Simulation summary

HfNb2Mn (Immm) by r2SCAN → cell volume per atom 17 A^3/atom
La2BC2 (C2/m, monoclinic) by r2SCAN → C_abs/V of a small sphere in water (400–700 nm) 12 μm²/μm³, C_abs/V of a small sphere in water (700–1350 nm) 17 μm²/μm³
Cr(SO4)F (C2/c, monoclinic) by r2SCAN+U → shear modulus 52.7 GPa, Young modulus 128 GPa, Poisson's coefficient ν 0.21, density 3.46 g/cm³, inverse volume compressibility 61.1 GPa, universal anisotropy 2.2
K2CePaSe4 (P2/m, monoclinic) by r2SCAN+rVV10 → cell volume per atom 30 A^3/atom
Ti2FeIr (Fm-3m, cubic) by r2SCAN → enthalpy of formation -0.7 eV atom⁻¹
Ba2Sr3Ag4 (P21/c, monoclinic) by r2SCAN → 5d-projected local density of states at the Fermi level per eV per barium atom 0.89, 4d-projected local density of states at the Fermi level per eV per strontium atom 0.61, 4d-projected local density of states at the Fermi level per eV per silver atom 0.024
Mn3SnO6 (Pc, monoclinic) by r2SCAN+U shifted to the HSE06 gap → theoretical optical absorption onset relative to E_g 0.02 eV, absorption threshold for vertical transitions at α = 10 μm⁻¹ 2.38 eV, theoretical maximum power conversion efficiency of a 0.5 μm thick solar cell from direct absorption 21.5 %
PtAuAl2 (P4mm, tetragonal) by r2SCAN → visible light transmittance of a 10 nm film 25 %, width of the hyperbolic region 0.00 eV, average interband contribution to Im(ε) in the 800–2500 nm range 12